DFT results

crystal & space group & system & theory & E$_{g}$ (G0W0/HSE06) [eV] & smallest direct QP gap between same-spin bands from one-shot GW on HSE06 [eV] & CBM spin splitting ΔE$_{CBM}$ (G₀W₀/HSE06) [eV] & valence band edge spin splitting (HSE06+G0W0) [eV] \\
\hline
tetragonal FeO$_{3}$Zn$_{2}$ & No. 119 & start: HSE06 & G₀W₀@HSE06 & 1.46 & 1.61 & 0.00 & 0.00 \\
triclinic F$_{8}$FeLiMn$_{2}$ & No. 2 & start: HSE06 & G₀W₀@HSE06 & 4.97 & 4.99 & 2.60 & 2.41 \\
NiTeO4 & Pnc2 & start: HSE06 & G₀W₀@HSE06 & 3.17 & 3.28 & 0.00 & 0.00 \\
rhombohedral AuF$_{6}$Fe & No. 148 & start: HSE06 & G₀W₀@HSE06 & 4.06 & 5.12 & 1.52 & 1.05 \\
FeVO3 & R-3 & start: HSE06 & G₀W₀@HSE06 & 1.67 & 1.85 & 1.79 & 2.06 \\
trigonal CdCrKO$_{3}$ & No. 156 & start: HSE06 & G₀W₀@HSE06 & 4.03 & 4.04 & 0.13 & 0.00 \\
tetragonal FeMgO$_{2}$ & No. 88 & start: HSE06 & G₀W₀@HSE06 & 3.12 & 3.25 & 0.00 & 1.70 \\
cubic CrCs$_{2}$F$_{6}$ & No. 225 & start: HSE06 & G₀W₀@HSE06 & 5.17 & 5.18 & 1.36 & 1.85 \\
NiCr2S4 & C2/m & start: HSE06 & G₀W₀@HSE06 & 1.53 & 1.72 & 0.75 & 0.09 \\
cubic perovskite AgF$_{3}$Ni & No. 221 & start: HSE06 & G₀W₀@HSE06 & 4.95 & 4.98 & 0.00 & 0.00 \\
rhombohedral Cr$_{3}$CuO$_{6}$ & No. 146 & start: HSE06 & G₀W₀@HSE06 & 1.54 & 1.56 & 2.62 & 1.67 \\
rhombohedral CrF$_{6}$Fe & No. 148 & start: HSE06 & G₀W₀@HSE06 & 6.01 & 6.01 & 2.41 & 1.67 \\
CdNiF4 & P2/c & start: HSE06 & G₀W₀@HSE06 & 6.38 & 6.41 & 0.00 & 0.00 \\
rhombohedral CrCsS$_{2}$ & No. 166 & start: HSE06 & G₀W₀@HSE06 & 3.09 & 3.28 & 0.12 & 0.17 \\
cubic CoFe$_{4}$MgO$_{8}$ & No. 216 & start: HSE06 & G₀W₀@HSE06 & 2.59 & 3.75 & 2.18 & 1.16 \\
monoclinic CoFeLiO$_{3}$ & No. 12 & start: HSE06 & G₀W₀@HSE06 & 3.12 & 3.69 & 1.77 & 0.53 \\